Calculated properties

With HSE06, we obtain for hafnium-site lanthanum adjacent to oxygen-site fluorine in baddeleyite-type hafnium(IV) oxide (charge -1, spin 1/2, on the O site with 3 Hf at a mean 2.08 Å, about C1 symmetry, nucleus: La with 6 O at 2.22 to 2.43 Å and 1 F at 2.34 Å, part of the defect, 4.23 Å from the atom with the most spin) (remark: this charge is never the stable one) a site spin magnetisation (Voronoi-cell integration) of 0.000 electrons.